Boltzmann equation in r2SCAN, with Sb's mass set to 209 run on WBiSbO6 (C2, No. 5), temperature: 300, mass of: Sb, mass: 209.0 finished: share of κ_lat due to interband phonon tunnelling at 300 K (r2SCAN, Boltzmann equation, mass substitution on one element) = 17.27 %, Γ_4ph/Γ_total of heat-carrying phonons at 300 K (r2SCAN, BTE, mass of one element changed) = 11.7 %, phonon MFP at 50% κ_L accumulation at 300 K from the r2SCAN BTE with the atomic mass of one element modified = 4.9 nm, a-axis lattice thermal conductivity κ_lat at 300 K with mass substitution on one element (r2SCAN, phonon BTE) = 1.63 W/(m·K), κ_l,b (300 K, BTE, r2SCAN, mass substitution on one element) = 3.12 W/(m·K), c-axis lattice thermal conductivity at 300 K from the Boltzmann transport equation in r2SCAN with the atomic mass of one element altered = 3.64 W/(m·K)
PBEsol run on silver metasilicate (Ag2SiO3) (P212121, No. 19) finished: bulk modulus B = 99 GPa
HSE06 run on SrI4 (C2/m) finished: computed bandgap energy = 2.52 eV
HSE06 run on MgCdO2 (R-3m) finished: computed E_g (direct) = 3.42 eV
r2SCAN run on Mg2Ca6O (Fm-3m, No. 225) finished: average volume per atom = 29.8 Å³ per atom
r2SCAN run on orthorhombic lanthanum rhodate, spin-unpolarized finished: bulk modulus B = 191 GPa
PBEsol run on RhSc5 (001) surface (C2/m, No. 12) finished: specific surface energy = 1.36 J/m²
Boltzmann equation in r2SCAN+U run on ZnNi4O5 (C2/m) finished: coherence fraction κ_C/κ_L at 300 K (r2SCAN+U, BTE) = 3.20 %, mean relative phonon linewidth at 300 K (BTE, r2SCAN+U) = 2.12 %
r2SCAN run on PdCuBiS3 (P212121, No. 19) finished: calculated density = 6.45 g/cm3, energy above the lowest-energy combination of other phases = -40 meV/atom, cohesion energy = 3.63 eV per atom
r2SCAN+U run on Sn2FeMgO6 (P1, No. 1) finished: maximum magnetic moment on an individual atom = 3.42 μB, magnetisation μ_0M = 0.00 T, energy of the lowest non-ferromagnetic order relative to the ferromagnetic state = -1 meV per magnetic atom
r2SCAN+U, from the elastic constants run on fresnoite-type V3K2O8 finished: longitudinal sound velocity v_l (polycrystalline average) = 4.84 km/s, S-wave velocity V_S of the polycrystalline aggregate = 2.58 km/s, elastic Debye temperature = 308 K
a calculation of effective masses (r2SCAN on HSE06+D3's structure, without spin-orbit coupling) run on aluminum monoselenide (AlSe) (R3m, No. 160) finished: splitting between the top two valence bands at the VBM = 1.50 eV
r2SCAN+rVV10 run on Bi3Sr6O (Cmc21, No. 36) finished: intermediate principal plasma energy normalized to the largest = 0.56, flat-surface solar absorptance = 73 %, visible light transmission (VLT) at 10 nm film thickness = 47 %, LSPR quality factor −ε′/ε″ (λ = 633 nm) = 0.00, power reflection coefficient at 633 nm = 31 %, reflectivity difference ΔR between polarisations at λ = 633 nm = 4 points
r2SCAN run on Hf2ScN3 (C2/m, No. 12) finished: ρ(300 K) = 14.0 μΩ cm
r2SCAN+DMFT at 600 K with no U on the anions, paramagnetic, from the conductivity under 0.5 eV run on HfMoN (P4/nmm) finished: plasma energy from the DMFT conductivity integrated up to 0.5 eV = 4.92 eV
r2SCAN run on V3Te (Pm-3n, No. 223) finished: calculated density = 7.89 g/cm3, energy above the lowest-energy combination of other phases = 161 meV/atom, total density of states (TDOS) at E_F = 0.62 per eV per atom